According to RPBE on r²SCAN+rVV10 geometries, a shorted metal-ferroelectric-metal structure of Pca2_1 Hf0.5Zr0.5O2(001) with Mo(110) as top and bottom electrodes (up-polarized monodomain film of 8 cation planes, chemically ordered, abrupt contacts, mismatch taken up by straining the bcc Mo, cubic fluorite as the zero of P, top contact with a complete Y layer replacing the outermost cations and 1/2 O missing per cation replaced) (remark: the same calculation in HSE06 missed its lab check) has a φ_Bn at the interface where P points from the electrode into the film of 1.32 eV, an electron injection barrier at the electrode to which the polarization points of 0.77 eV, a hole Schottky barrier height with polarization pointing away from the interface of 2.81 eV and a hole barrier Φ_h at the interface with positive bound polarization charge of 3.36 eV.

According to PBEsol on r²SCAN+rVV10 geometries, a short-circuited Pt(001)/BaTiO3(001)/Pt(001) capacitor with a tetragonal P4mm film (9 cation planes thick, ending in BaO, fcc Pt strained to fit the film, abrupt single-domain model) (remark: the same calculation in HSE06 missed its lab check; the film is so thin that its interfaces distort its middle) has a φ_Bn at the interface where P points from the electrode into the film of 0.47 eV, an electron injection barrier at the electrode to which the polarization points of 0.70 eV, a hole Schottky barrier height with polarization pointing away from the interface of 1.37 eV and a hole barrier Φ_h at the interface with positive bound polarization charge of 1.14 eV.

At the HSE06 band edges on the r²SCAN+rVV10 line-up level, a short-circuited Cu(001)/PbTiO3(001)/Cu(001) capacitor with a tetragonal P4mm film (17 cation planes thick, ending in PbO, fcc Cu strained to fit the film, abrupt single-domain model) (remark: this method missed its lab check; the electrode is strained by up to 8.7%; a band edge is near the Fermi level in r2SCAN+rVV10, so carriers may spill into the film) shows a φ_Bn at the interface where P points from the electrode into the film of 1.80 eV, an electron injection barrier at the electrode to which the polarization points of 0.71 eV, a hole Schottky barrier height with polarization pointing away from the interface of 1.11 eV and a hole barrier Φ_h at the interface with positive bound polarization charge of 2.19 eV.

At the LDA on r²SCAN+rVV10 geometries level, a shorted metal-ferroelectric-metal structure of Pca2_1 Hf0.5Zr0.5O2(001) with Ag(111) as top and bottom electrodes (film thickness 8 cation planes, chemically ordered alloy, face-centered cubic silver strained in-plane to match the film, atomically sharp interfaces, single-domain state, P measured from cubic fluorite) (remark: the same calculation in HSE06 missed its lab check) shows a φ_Bn at the interface where P points from the electrode into the film of 1.62 eV, an electron injection barrier at the electrode to which the polarization points of 1.76 eV, a hole Schottky barrier height with polarization pointing away from the interface of 2.37 eV and a hole barrier Φ_h at the interface with positive bound polarization charge of 2.24 eV.

According to r²SCAN+rVV10, a shorted capacitor of polar (Pca21) ZrO2 (001) between Co-ended CoSi2(001) electrodes (8 cation planes thick, fluorite-type CoSi2 strained to fit the film, abrupt single-domain model, polarization counted from cubic fluorite) (remark: the same calculation in HSE06 missed its lab check) has a φ_Bn at the interface where P points from the electrode into the film of 1.45 eV, an electron injection barrier at the electrode to which the polarization points of 2.56 eV, a hole Schottky barrier height with polarization pointing away from the interface of 2.98 eV and a hole barrier Φ_h at the interface with positive bound polarization charge of 1.87 eV.

At the RPBE on r²SCAN+rVV10 geometries level, a wurtzite Al0.67Sc0.33N(0001) film sandwiched between two Pt(111) electrodes under short-circuit boundary conditions (8 cation planes thick, ordered alloy with zigzag chains of the rarer cation, fcc Pt strained to fit the film, abrupt single-domain model, with Al in place of all the outermost cations at its top interface, polarized away from the top interface) (remark: the same calculation in HSE06 missed its lab check) shows a φ_Bn at the interface where P points from the electrode into the film of 1.73 eV, an electron injection barrier at the electrode to which the polarization points of 1.95 eV, a hole Schottky barrier height with polarization pointing away from the interface of 1.24 eV and a hole barrier Φ_h at the interface with positive bound polarization charge of 1.02 eV.

According to HSE06 band edges on the r²SCAN+rVV10 line-up, a shorted capacitor of polar (Pca21) Hf0.5Zr0.5O2 (001) between W(110) electrodes (8 cation planes thick, ordered alloy, bcc W strained to fit the film, abrupt single-domain model, polarization counted from cubic fluorite, with 1/2 H added for each outermost cation at its top interface, polarized toward the top interface) (remark: this method missed its lab check) has a φ_Bn at the interface where P points from the electrode into the film of 2.03 eV, an electron injection barrier at the electrode to which the polarization points of 2.18 eV, a hole Schottky barrier height with polarization pointing away from the interface of 3.75 eV and a hole barrier Φ_h at the interface with positive bound polarization charge of 3.60 eV.

According to PBEsol on r²SCAN+rVV10 geometries, a shorted capacitor of polar (Pca21) Hf0.5Zr0.5O2 (001) between Au(111) electrodes (8 cation planes thick, ordered alloy, fcc Au strained to fit the film, abrupt single-domain model, polarization counted from cubic fluorite) (remark: the same calculation in HSE06 missed its lab check; an electrode reconstructed) has a φ_Bn at the interface where P points from the electrode into the film of 2.59 eV, an electron injection barrier at the electrode to which the polarization points of 2.55 eV, a hole Schottky barrier height with polarization pointing away from the interface of 1.51 eV and a hole barrier Φ_h at the interface with positive bound polarization charge of 1.56 eV.

According to RPBE on r²SCAN+rVV10 geometries, a shorted metal-ferroelectric-metal structure of Pca2_1 Hf0.5Zr0.5O2(111) with Ru(0001) as top and bottom electrodes (6 cation planes thick, ordered alloy, at -1% biaxial strain, hcp Ru strained to fit the film, abrupt single-domain model, polarization counted from cubic fluorite) (remark: the same calculation in HSE06 missed its lab check) has a φ_Bn at the interface where P points from the electrode into the film of 1.62 eV, an electron injection barrier at the electrode to which the polarization points of 1.83 eV, a hole Schottky barrier height with polarization pointing away from the interface of 2.54 eV and a hole barrier Φ_h at the interface with positive bound polarization charge of 2.33 eV.

At the r²SCAN+rVV10 level, a P4mm BaTiO3(001) ferroelectric capacitor with RuO2-terminated SrRuO3(001) top and bottom electrodes in short circuit (single-domain BaO-terminated slab, 17 cation layers thick, cubic perovskite SrRuO3 constrained to the slab's in-plane lattice, abrupt contacts) (remark: the same calculation in HSE06 missed its lab check; sensitive to spin) shows a φ_Bn at the interface where P points from the electrode into the film of 1.07 eV, an electron injection barrier at the electrode to which the polarization points of 0.31 eV, a hole Schottky barrier height with polarization pointing away from the interface of 1.13 eV and a hole barrier Φ_h at the interface with positive bound polarization charge of 1.89 eV.

At the PBEsol on r²SCAN+rVV10 geometries level, a short-circuited HfN(111)/Al0.67Sc0.33N(0001)/HfN(111) capacitor with a wurtzite film and Hf-terminated electrodes (thickness = 8 cation planes, lower-concentration cation in ordered zigzag chains, misfit strain applied to the rock-salt HfN electrodes, abrupt interfaces and a single domain assumed) (remark: the same calculation in HSE06 missed its lab check; a band edge is near the Fermi level in r2SCAN+rVV10, so carriers may spill into the film) shows a φ_Bn at the interface where P points from the electrode into the film of 0.51 eV, an electron injection barrier at the electrode to which the polarization points of 0.11 eV, a hole Schottky barrier height with polarization pointing away from the interface of 2.18 eV and a hole barrier Φ_h at the interface with positive bound polarization charge of 2.59 eV.

According to PBEsol with a finer k-mesh on r²SCAN+rVV10 geometries, a shorted capacitor of wurtzite Al0.67Sc0.33N (0001) between Al(111) electrodes (8 cation planes thick, ordered alloy with zigzag chains of the rarer cation, fcc Al strained to fit the film, abrupt single-domain model, with 1/3 O added for each outermost cation at its top interface, polarized away from the top interface) (remark: the same calculation in HSE06 missed its lab check; an electrode reconstructed) has a φ_Bn at the interface where P points from the electrode into the film of 1.52 eV, an electron injection barrier at the electrode to which the polarization points of 0.75 eV, a hole Schottky barrier height with polarization pointing away from the interface of 1.05 eV and a hole barrier Φ_h at the interface with positive bound polarization charge of 1.83 eV.

According to r²SCAN+rVV10, a shorted capacitor of tetragonal (P4mm) PbZr0.5Ti0.5O3 (001) between Pt(001) electrodes (17 cation planes thick, ending in PbO, ordered alloy, fcc Pt strained to fit the film, abrupt single-domain model) (remark: the same calculation in HSE06 missed its lab check) has a φ_Bn at the interface where P points from the electrode into the film of 1.94 eV, an electron injection barrier at the electrode to which the polarization points of 1.47 eV, a hole Schottky barrier height with polarization pointing away from the interface of 0.87 eV and a hole barrier Φ_h at the interface with positive bound polarization charge of 1.33 eV.

At the HSE06 band edges on the r²SCAN+rVV10 line-up level, a shorted metal-ferroelectric-metal structure of Pca2_1 Hf0.5Zr0.5O2(001) with Ir(110) as top and bottom electrodes (film thickness 8 cation planes, chemically ordered alloy, face-centered cubic iridium strained in-plane to match the film, atomically sharp interfaces, single-domain state, P measured from cubic fluorite) (remark: this method missed its lab check) shows a φ_Bn at the interface where P points from the electrode into the film of 2.70 eV, an electron injection barrier at the electrode to which the polarization points of 2.79 eV, a hole Schottky barrier height with polarization pointing away from the interface of 3.07 eV and a hole barrier Φ_h at the interface with positive bound polarization charge of 2.98 eV.

According to PBEsol on r²SCAN+rVV10 geometries, a short-circuited CoAl(001)/AlN(0001)/CoAl(001) capacitor with a wurtzite film and Co-terminated electrodes (8-cation-layer film, CoAl electrodes (CsCl structure) strained to the film's lattice, monodomain, sharp interfaces) (remark: the same calculation in HSE06 missed its lab check) has a φ_Bn at the interface where P points from the electrode into the film of 2.63 eV, an electron injection barrier at the electrode to which the polarization points of 2.12 eV, a hole Schottky barrier height with polarization pointing away from the interface of 1.57 eV and a hole barrier Φ_h at the interface with positive bound polarization charge of 2.08 eV.

At the PBEsol on r²SCAN+rVV10 geometries level, a P4mm PbTiO3(001) ferroelectric capacitor with SrO-terminated SrVO3(001) top and bottom electrodes in short circuit (single-domain TiO2-terminated slab, 17 cation layers thick, cubic perovskite SrVO3 constrained to the slab's in-plane lattice, abrupt contacts) (remark: the same calculation in HSE06 missed its lab check; sensitive to spin; carriers spilled into the film in r2SCAN+rVV10, so barriers and fields reflect a pinned band edge, not the interface) shows a φ_Bn at the interface where P points from the electrode into the film of 0.68 eV, an electron injection barrier at the electrode to which the polarization points of -0.49 eV, a hole Schottky barrier height with polarization pointing away from the interface of 0.94 eV and a hole barrier Φ_h at the interface with positive bound polarization charge of 2.11 eV.

According to PBEsol with a finer k-mesh on r²SCAN+rVV10 geometries, a shorted capacitor of polar (Pca21) Hf0.5Zr0.5O2 (001) between IrAl(110) electrodes (8 cation planes thick, ordered alloy, CsCl-type IrAl strained to fit the film, abrupt single-domain model, polarization counted from cubic fluorite) (remark: the same calculation in HSE06 missed its lab check) has a φ_Bn at the interface where P points from the electrode into the film of 1.92 eV, an electron injection barrier at the electrode to which the polarization points of 1.89 eV, a hole Schottky barrier height with polarization pointing away from the interface of 2.13 eV and a hole barrier Φ_h at the interface with positive bound polarization charge of 2.17 eV.

According to HSE06 band edges on the r²SCAN+rVV10 line-up, the short-circuited Al/o-Hf0.5Zr0.5O2/Al heterostructure (polar Pca2_1 phase, all layers (111)-oriented) (film thickness 6 cation planes, chemically ordered alloy, face-centered cubic aluminum strained in-plane to match the film, atomically sharp interfaces, single-domain state, P measured from cubic fluorite) (remark: this method missed its lab check) has a φ_Bn at the interface where P points from the electrode into the film of 1.43 eV, an electron injection barrier at the electrode to which the polarization points of 1.50 eV, a hole Schottky barrier height with polarization pointing away from the interface of 4.32 eV and a hole barrier Φ_h at the interface with positive bound polarization charge of 4.24 eV.

At the spin-polarized r²SCAN+rVV10 on geometries relaxed without spin level, a shorted capacitor of tetragonal (P4mm) KNbO3 (001) between Ni-ended NiAl(001) electrodes (17 cation planes thick, ending in KO, CsCl-type NiAl strained to fit the film, abrupt single-domain model) (remark: the same calculation in HSE06 missed its lab check; a band edge is near the Fermi level in r2SCAN+rVV10, so carriers may spill into the film) shows a φ_Bn at the interface where P points from the electrode into the film of 0.97 eV, an electron injection barrier at the electrode to which the polarization points of 0.11 eV, a hole Schottky barrier height with polarization pointing away from the interface of 1.00 eV and a hole barrier Φ_h at the interface with positive bound polarization charge of 1.87 eV.

According to RPBE on r²SCAN+rVV10 geometries, the short-circuited TiN(111)/Pca2_1-Hf0.5Zr0.5O2(001)/TiN(111) heterostructure with each electrode terminated by its Ti plane (8 cation planes thick, ordered alloy, rock-salt TiN strained to fit the film, abrupt single-domain model, polarization counted from cubic fluorite, with 1 O added for each outermost cation at its top interface, polarized away from the top interface) (remark: the same calculation in HSE06 missed its lab check; the film became distorted at an interface) has a φ_Bn at the interface where P points from the electrode into the film of 1.31 eV, an electron injection barrier at the electrode to which the polarization points of 0.39 eV, a hole Schottky barrier height with polarization pointing away from the interface of 2.79 eV and a hole barrier Φ_h at the interface with positive bound polarization charge of 3.71 eV.

According to r²SCAN+rVV10, a short-circuited Rh(001)/PbTiO3(001)/Rh(001) capacitor with a tetragonal P4mm film (17 cation planes thick, ending in TiO2, fcc Rh strained to fit the film, abrupt single-domain model) (remark: the same calculation in HSE06 missed its lab check; carriers spilled into the film in r2SCAN+rVV10, so barriers and fields reflect a pinned band edge, not the interface) has a φ_Bn at the interface where P points from the electrode into the film of 0.67 eV, an electron injection barrier at the electrode to which the polarization points of -0.36 eV, a hole Schottky barrier height with polarization pointing away from the interface of 1.32 eV and a hole barrier Φ_h at the interface with positive bound polarization charge of 2.35 eV.

According to TASK on r²SCAN+rVV10 geometries, a shorted metal-ferroelectric-metal structure of Pca2_1 ZrO2(001) with Ag(111) as top and bottom electrodes (thickness 8 cation planes, fcc-Ag strained in plane to the ferroelectric, atomically sharp interfaces, monodomain, polarization with respect to the cubic fluorite phase) (remark: the same calculation in HSE06 missed its lab check; the electrode is strained by up to 5.3%) has a φ_Bn at the interface where P points from the electrode into the film of 2.23 eV, an electron injection barrier at the electrode to which the polarization points of 2.16 eV, a hole Schottky barrier height with polarization pointing away from the interface of 2.96 eV and a hole barrier Φ_h at the interface with positive bound polarization charge of 3.02 eV.

At the TASK on r²SCAN+rVV10 geometries level, a wurtzite AlN(0001) film sandwiched between two Mo(111) electrodes under short-circuit boundary conditions (film: 8 cation layers, single domain, electrodes: BCC Mo strained to film, interfaces: abrupt) (remark: the same calculation in HSE06 missed its lab check; an electrode reconstructed) shows a φ_Bn at the interface where P points from the electrode into the film of 3.63 eV, an electron injection barrier at the electrode to which the polarization points of 3.62 eV, a hole Schottky barrier height with polarization pointing away from the interface of 2.38 eV and a hole barrier Φ_h at the interface with positive bound polarization charge of 2.39 eV.

According to HSE06 band edges on the r²SCAN+rVV10 line-up, a short-circuited NbN(111)/Al0.75Y0.25N(0001)/NbN(111) capacitor with a wurtzite film and Nb-terminated electrodes (thickness = 8 cation planes, lower-concentration cation in ordered zigzag chains, misfit strain applied to the rock-salt NbN electrodes, abrupt interfaces and a single domain assumed) (remark: this method missed its lab check; the electrode is strained by up to 7.4%; an electrode reconstructed) has a φ_Bn at the interface where P points from the electrode into the film of 0.98 eV, an electron injection barrier at the electrode to which the polarization points of 1.28 eV, a hole Schottky barrier height with polarization pointing away from the interface of 3.06 eV and a hole barrier Φ_h at the interface with positive bound polarization charge of 2.75 eV.